## powellite (calcium molybdate)
DFT-r2SCAN results
calculated density: 4.27 g/cc
formation energy ΔEcp relative to the most competing phases: -186 meV atom⁻¹
energy of cohesion: 5.93 eV/atom
expt.: density 4.256 g/cm³ (powellite (scheelite type), 298 K, X-ray density, X-ray diffraction)

## CaSnF6 [Fm-3m]
DFT-r2SCAN results
calculated density: 3.03 g/cc
formation energy ΔEcp relative to the most competing phases: -88 meV atom⁻¹
energy of cohesion: 4.65 eV/atom

## KAg2TaSe4 [Ama2]
r2SCAN+rVV10 results
calculated density: 5.35 g/cc
formation energy ΔEcp relative to the most competing phases: 17 meV atom⁻¹
energy of cohesion: 4.03 eV/atom

## cubic Cs2KYI6 [Fm-3m]
r2SCAN+rVV10 results
calculated density: 3.92 g/cc
formation energy ΔEcp relative to the most competing phases: 43 meV atom⁻¹
energy of cohesion: 3.25 eV/atom

## half-Heusler ThRhSb
r2SCAN+rVV10 results
calculated density: 10.18 g/cc
formation energy ΔEcp relative to the most competing phases: -100 meV atom⁻¹
energy of cohesion: 6.15 eV/atom

## rhombohedral Na4BeAs2 [R-3m]
r2SCAN+rVV10 results
calculated density: 2.41 g/cc
formation energy ΔEcp relative to the most competing phases: 25 meV atom⁻¹
energy of cohesion: 2.59 eV/atom

## rhombohedral CoNi [R-3m]
DFT-r2SCAN results
calculated density: 9.23 g/cc
formation energy ΔEcp relative to the most competing phases: 31 meV atom⁻¹
energy of cohesion: 4.65 eV/atom
density of states at the Fermi level: 1.01 per eV per atom

## rhombohedral Ca2BiI [R-3m]
r2SCAN+rVV10 results
calculated density: 4.92 g/cc
formation energy ΔEcp relative to the most competing phases: 25 meV atom⁻¹
energy of cohesion: 3.46 eV/atom

## tetragonal LiBeAs [P4/nmm]
DFT-r2SCAN results
calculated density: 3.49 g/cc
formation energy ΔEcp relative to the most competing phases: -121 meV atom⁻¹
energy of cohesion: 3.33 eV/atom
expt.: density 3.41 g/cm³ (ZrSiS type, single crystal)

## tetragonal BaPtAl3 [I4mm]
DFT-r2SCAN results
calculated density: 6.19 g/cc
formation energy ΔEcp relative to the most competing phases: 99 meV atom⁻¹
energy of cohesion: 4.35 eV/atom
density of states at the Fermi level: 0.48 per eV per atom

## rhombohedral Na2Zn(CO3)2 [R-3]
DFT-r2SCAN results
calculated density: 3.37 g/cc
formation energy ΔEcp relative to the most competing phases: 2 meV atom⁻¹
energy of cohesion: 5.00 eV/atom

## trigonal barium zinc niobate [P-3m1]
DFT-r2SCAN results
calculated density: 6.49 g/cc
formation energy ΔEcp relative to the most competing phases: -24 meV atom⁻¹
energy of cohesion: 6.06 eV/atom
expt.: density 6.511 g/cm³ (1:2 ordered hexagonal perovskite, theoretical density from lattice parameters)